{"formula": "C5 Hf2 W1 Zr2", "sg": "R3m", "case": "sodium-for-hafnium substitution (Na_Hf) (site 2 of 2), on 1 of 6 sublattice sites", "xc": "r²SCAN", "substitution energy [eV]": 7.06}
{"formula": "Ca2 Cr1 Nb1 O6", "sg": "P21/c", "case": "neutral chromium vacancy (V_Cr), 40-atom simulation cell", "xc": "HSE", "remark": "not the ground state", "mean outward shift of the defect site's first shell of neighbours [Å]": 0.162, "largest shift of a host atom [Å]": 0.343}